DFT results

Cs4Mg3F10 (Cmce), (111) surface; r²SCAN; ionization energy 6.52 eV
SrMn3O4 (Cc, monoclinic), (010) surface plane; r2SCAN+U; ionization energy 3.01 eV
MnF2 (Pbcn, orthorhombic), (111) surface plane; r2SCAN+U; ionization energy 6.31 eV
Zn2SiO4 (Imma, orthorhombic), (011) surface plane; r²SCAN; ionization energy 6.72 eV
rocksalt NiO, (100) surface plane; r2SCAN+U; ionization energy 5.23 eV; vs expt.: NiO (Fm-3m): ionisation energy 5.4 eV
Cd3InCr8AsS15 (Pm, monoclinic), (010) surface plane; r²SCAN; ionization energy 5.28 eV
claudetite I (As2O3), (010) surface plane; r2SCAN+rVV10; ionization energy 6.16 eV
BaCa2(AsO4)2 (R-3), (0001) surface; r²SCAN; ionization energy 5.99 eV
chalcopyrite BeCN2, (110) surface plane; r²SCAN; ionization energy 6.37 eV
SnSiS3 (C2/m, monoclinic), (001) surface plane; r2SCAN+rVV10; ionization energy 6.12 eV
CaAg2S2 (I41/amd), (100) surface; r²SCAN; ionization energy 5.24 eV
SrCa2Fe2O5Cl2 (I4/mmm, tetragonal), (001) surface plane; r²SCAN; ionization energy 5.92 eV